Simulation summary

At the r²SCAN level, a complex of fluorine in an interstitial position and hafnium-site titanium in monoclinic HfO2 in P2_1/c (charge -1, atom: O with 3 Hf at 2.10 to 2.19 Å and 1 Ti at 2.49 Å, 2.5 Å from the defect) shows a ground-state partial charge on oxygen from Bader analysis of -1.32 e and an O Bader charge variation ΔQ with respect to the perfect lattice of 0.03 e.